Calculations on orthorhombic AgLaNaSi₃ in Fmmm with DFT (r2SCAN) yield a calculated density of 4.39 g/cc, a signed distance to the hull of all other phases (positive above) of -5 meV atom⁻¹, a cohesive energy of 4.06 eV atom⁻¹ and an electronic density of states at the Fermi level N(E_F) of 0.12 per eV per atom. Calculations on monoclinic AlBa₂NdO₅ in P2₁ with r²SCAN+rVV10 yield a calculated density of 5.89 g/cc and a signed distance to the hull of all other phases (positive above) of 13 meV atom⁻¹.